First-principles data

crystal & space group & case & functional & remark & result \\
\hline
amorphous In-Ga oxide (In:Ga = 1:2) & - & O atom (bonded to 2 In and 1 Ga at 1.84 to 2.29 Å), defect-free, quenched sample 8 & HSE06 on r2SCAN geometries & such values missed their lab check; a learned potential made the glass & C_Q(¹⁷O) 5.63 MHz \\
Ge_Ga near the a-Al2O3/a-InGa3Zn2O8 interface & - & 0.6 Å into the amorphous InGa3Zn2O8 from interface 1, at a site bonded to 4 O & hybrid DFT (HSE06) & one site in one model; one charge is only metastable; this method missed its lab check & thermodynamic charge-state transition energy (+1/0) measured from the valence band top of amorphous InGa3Zn2O8 4.16 eV; Ec − E(+1/0), amorphous InGa3Zn2O8 -1.30 eV; thermodynamic charge-state transition energy (+1/0) measured from the valence band top of amorphous Al2O3 3.91 eV; Ec − E(+1/0), amorphous Al2O3 1.53 eV \\
amorphous indium gallium zinc oxide with an atomic ratio of In:Ga:Zn = 1:1:2 & - & O atom (bonded to 2 In and 1 Ga; 3.70 Å from the defect) at an O vacancy with one H 2.4 Å away (charge -1; as H on metal; the missing O was bonded to 1 In, 1 Ga and 2 Zn; the metals nearest to the vacant site are Zn at 1.5 Å, Zn at 1.6 Å, In at 2.0 Å, Ga at 3.0 Å and Ga at 3.6 Å) & HSE06 on r2SCAN geometries & such values missed their lab check; a learned potential made the glass; it may ionize in a larger cell; metals trap two of the electrons, and in HSE06 such forms are almost never as stable as charge +1; includes a lasting rearrangement of the glass & C_Q(¹⁷O) 5.38 MHz \\
amorphous ternary oxide containing gallium and zinc in a mole ratio of 1 to 1 & - & Ga atom (with a share of the trapped electrons; neighbours O at 1.83, 1.99 and 1.99 Å; nearest metal Zn at 2.52 Å; 3.05 Å from the defect) at interstitial H (charge -1; as a hydroxyl; nearest metals Zn at 2.3 Å, Zn at 2.5 Å, Zn at 2.6 Å, Zn at 2.6 Å and Ga at 2.8 Å) & LAK ΔSCF on r2SCAN geometries & not checked against measurements; a learned potential made the glass; metals trap two of the electrons; without the cell's charged background, about 0.2 eV higher per unit of positive charge & Ga 2p core-level binding energy shift relative to the Ga average in the defect-free film -0.60 eV \\
surface reaction SiH2I2_ads → SiHI2_ads + H_ads on Ti5Si3(0001), Si/Ti termination & - & - & r2SCAN+rVV10//rev-vdW-DF2 & the same calculation in rev-vdW-DF2 missed its lab check; run without spin, with rev-vdW-DF2's change with spin added; the program warned about an electronic state; an adsorbate has partly split; the barrier may be too low, as DFT didn't follow the whole path; it probably has a faster way to split & Ea from the adsorbed reactant 0.47 eV \\
amorphous ternary oxide containing gallium and zinc in a mole ratio of 5 to 1 & - & O atom (bonded to 3 Ga; 3.11 Å from the defect) at an O vacancy with two H 2.7 and 4.2 Å away (charge +2; as one H on metal and a hydroxyl; the missing O was bonded to 3 Ga; the metals nearest to the vacant site are Ga at 2.0 Å, Ga at 2.1 Å, Ga at 2.4 Å, Ga at 2.8 Å and Ga at 3.4 Å) & DFT (r2SCAN) & not checked against measurements; a learned potential made the glass; without the cell's charged background, about 0.2 eV higher per unit of positive charge; with the core hole its sign may differ & initial-state O 1s core-level binding energy shift relative to the O average in the defect-free film 0.33 eV; defect-induced initial-state shift in the O 1s binding energy of the same atom 0.08 eV \\
m-hafnium(IV) oxide & - & N–N complex (N_O–N_O), on the O site with 4 Hf neighbours at a mean 2.20 Å and the O site with 4 Hf neighbours at a mean 2.20 Å, net spin 1 μB at charge -1 and 0 μB at charge -2, in a metastable form at charge -2 & DD-r2SCAN & one charge is never the lowest (negative U); the pair isn't bound at some charges; such barriers missed their lab check, and real ones can be far lower & classical electron trapping barrier from configuration-coordinate potential energy curves, defect charge -1 before capture 1.58 eV; Eb (Marcus), electron capture, q = -1 1.99 eV \\
bilayer of boron phosphide on MoSSe (Se-Mo-S from the bottom) sliding from AbA Ba to AbA Cb stacking & - & sites lettered from the bottom, anions in capitals, strained to a common lattice & DFT-LDA & not checked against measurements & peak interlayer shear stress (out of AbA Cb stacking) 679 MPa \\
N on O's site near the interface of SiO2 on Si(001) & - & 0.3 Å into the Si from interface 2, at a site bonded to 2 Si & HISS & one site in one model; includes a wider rearrangement of the stack; its depth differs with its charge; the same calculation in HSE06 missed its lab check & (+1/0) charge transition level above the Si VBM 0.33 eV \\
the aqueous oxidation of the Si-H bond of Si(SiH3)2(OH)-H (a cluster model of silicon) by H2O2 with HF & - & 3 further explicit waters, etchant at 1 mol/L, its parts already together, multistep oxidation & LC-ωPBE-D3(BJ)/SMD//B3LYP-D4 & this method missed its lab check; in ωB97M-V/SMD it lies below a neighboring minimum, so is no barrier from that side & ΔG at 25 °C from the separated reactants to the first transition state (Si–O bond formation with hydrogen transfer) 65.5 kJ mol⁻¹ \\
reaction of Ta(CH3)3Cl2 with PH3 to form Ta(CH3)3(PH2)Cl and HCl in the gas phase & - & - & transition-state theory with Eckart tunneling on PBE0-D3(BJ)//ωB97X-D3(BJ) & the same calculation in ωB97M-V missed its lab check on rates & log10(k∞/cm³ molecule⁻¹ s⁻¹) at 100 °C -31.7; log10(k∞/cm³ molecule⁻¹ s⁻¹) at 200 °C -27.8; log10(k∞/cm³ molecule⁻¹ s⁻¹) at 300 °C -25.2; log10(k∞/cm³ molecule⁻¹ s⁻¹) at 400 °C -23.3 \\
Bi_n cluster (n = 2) adsorbed on a 1T-phase PtSe2 monolayer & - & lowest form found, unreacted with the surface & HSE06+D3(BJ)//r2SCAN+rVV10 & the same calculation in r2SCAN+rVV10 missed its lab check & binding energy per atom relative to isolated adatoms (positive = bound) 0.88 eV; detachment energy of one atom to an isolated adatom 1.77 eV; Eb/n relative to isolated gas-phase atoms (positive = bound) 1.73 eV \\
hexagonal Re (rhenium) & P63/mmc, No. 194 & freestanding 1.9 nm (10-11) film, 18 atomic layers, both faces Re-terminated and cut 0.35 Å above the next layer & DFT (r2SCAN) & - & g(EF), electronic density of states per atom at the Fermi level 0.817 states/(eV atom) \\
a Ge dangling bond (backed by three O) with added O near the interface of GeO2 on Ge(001) & - & 3.6 Å into the amorphous GeO2 from interface 2 & hybrid DFT (HSE06) & one site in one model; a nearby site is lower; a lower state of another sort isn't counted; the site was built around H, so may be tight; a lower structure may be missing; the passivant also bonds to other atoms; its rebonding leaves an atom further out short of a bond; not checked against measurements & energy change on passivation, with atoms exchanged with O2 molecules and the Fermi level at the centre of the germanium band gap (negative if energy is released) -2.43 eV; passivation energy ΔE_pass with H2O as precursor and H2 as by-product (negative = exothermic), EF at midgap of Ge 0.18 eV \\
Al/Ta co-doped tetragonal Hf0.5Zr0.5O2 (P42/nmc) with 6.25% Al and 6.25% Ta on the cation sites & - & clamped to the polar phase's (001) plane at 0% biaxial strain, in its own lowest orientation, one quasi-random Hf14Zr14Al2Ta2O64 cell & r2SCAN+rVV10 & this method missed its lab check; the tetragonal cell is distorted, and is tetragonal only on average & ΔE relative to the polar Pca2_1 film 20.1 meV per formula unit \\
cleavage of Ga-N in Ga(OH)2(H2O)-NHGa(OH)2(H2O) by HOOC-COOH in water, Ga(OH)2(H2O)-NHGa(OH)2(H2O) being a cluster model of GaN & - & 3 further explicit waters, etchant at 1 mol/L, a path on which the metal first binds the new group & ωB97M-V/C-PCM//B3LYP-D4 & this method missed its lab check; rough, as its top isn't a saddle; the metal has fewer neighbors than in many solids, so may react far more easily than its film; the metal may hold too few waters; ωB97M-V's barriers on metals are below measured ones; forms with a further bridge, which can be much lower, were left out & Δ‡G at 25 °C (greatest increase from the reactants or any preceding local minimum) 78.0 kJ mol⁻¹; log10(k_Eyring/s⁻¹) per bond at 25 °C with 1 mol/L etchant -0.9 \\